First-principles data

Zr32BC24N7 (P4/mmm) | r2SCAN | density: 6.67 g/cm³ | energy above competing phases: 13 meV/atom | cohesive energy: 7.56 eV/atom | states at Fermi level: 0.17 per eV per atom
ScW2B3 (Cmcm) | r2SCAN | density: 11.40 g/cm³ | cohesive energy: 6.95 eV/atom | states at Fermi level: 0.188 per eV per atom
Ba3Mg4Si4 (Immm) | r2SCAN | density: 3.61 g/cm³ | energy above competing phases: 61 meV/atom | cohesive energy: 3.26 eV/atom | states at Fermi level: 0.07 per eV per atom
CsTa4Te8 (#187) | r2SCAN+rVV10 | density: 6.67 g/cm³ | energy above competing phases: 32 meV/atom | cohesive energy: 4.69 eV/atom | states at Fermi level: 0.39 per eV per atom
TlScSiSeS3 (P21) | r2SCAN | density: 4.43 g/cm³ | energy above competing phases: 35 meV/atom | cohesive energy: 4.35 eV/atom
Tl3Hf4Zr2N4 (#194), no spin | r2SCAN | density: 12.38 g/cm³ | cohesive energy: 5.92 eV/atom | states at Fermi level: 0.359 per eV per atom
Mg7Co2O9 (#225) | r2SCAN+U | density: 4.25 g/cm³ | energy above competing phases: 5 meV/atom
Re7CN2 (#187) | PBEsol | density: 19.16 g/cm³ | energy above competing phases: 1 meV/atom | states at Fermi level: 0.31 per eV per atom
BeIn15As15S (#160) | HSEsol | density: 5.62 g/cm³ | energy above competing phases: 46 meV/atom
Ge7Si (R3m) | r2SCAN | density: 4.96 g/cm³ | energy above competing phases: 5 meV/atom | cohesive energy: 3.97 eV/atom
Sc4O5 (#87), no spin | r2SCAN | density: 4.13 g/cm³ | cohesive energy: 6.85 eV/atom | states at Fermi level: 0.326 per eV per atom
ordered In0.5Ga0.5Te (#62) | r2SCAN+rVV10 | density: 5.54 g/cm³ | cohesive energy: 3.09 eV/atom
Rh3Ge2 (#164) | r2SCAN | density: 10.05 g/cm³ | energy above competing phases: -12 meV/atom | cohesive energy: 5.33 eV/atom | states at Fermi level: 0.27 per eV per atom
PtTcP8F24 (#215) | r2SCAN+rVV10 | density: 3.18 g/cm³ | energy above competing phases: 100 meV/atom | cohesive energy: 4.22 eV/atom
Ti5N4 (P-1) | r2SCAN | density: 5.20 g/cm³ | energy above competing phases: 5 meV/atom | cohesive energy: 6.55 eV/atom | states at Fermi level: 0.46 per eV per atom
CdSc4Hf(AsO4)6 (#5) | r2SCAN | density: 5.70 g/cm³ | energy above competing phases: 21 meV/atom | cohesive energy: 5.32 eV/atom
Co4Al3Ge (#229) | r2SCAN | density: 7.06 g/cm³ | energy above competing phases: 19 meV/atom | cohesive energy: 4.60 eV/atom | states at Fermi level: 0.24 per eV per atom
hexagonal Nd(OH)3 | r2SCAN | density: 4.84 g/cm³ | energy above competing phases: -53 meV/atom; vs experiment: density 4920 kg/m³ (hexagonal)
Se2S (#5) | r2SCAN+rVV10 | density: 4.04 g/cm³ | energy above competing phases: 35 meV/atom | cohesive energy: 2.79 eV/atom
Re16Al16Si15As (P4mm) | r2SCAN | density: 9.99 g/cm³ | energy above competing phases: 42 meV/atom | cohesive energy: 5.71 eV/atom | states at Fermi level: 0.12 per eV per atom
ordered Sr0.5Ca0.5O2 (#5) | r2SCAN | density: 3.83 g/cm³ | energy above competing phases: 18 meV/atom | cohesive energy: 4.65 eV/atom
LaAlGe3O9 (#148) | r2SCAN | density: 5.53 g/cm³ | energy above competing phases: 68 meV/atom | cohesive energy: 5.61 eV/atom
KRh2As2 (#139) | r2SCAN | density: 6.11 g/cm³ | energy above competing phases: -123 meV/atom | cohesive energy: 4.20 eV/atom | states at Fermi level: 0.29 per eV per atom
G-phase Mg6Ni16Si7 | r2SCAN | density: 6.05 g/cm³ | energy above competing phases: -59 meV/atom | cohesive energy: 4.58 eV/atom | states at Fermi level: 0.58 per eV per atom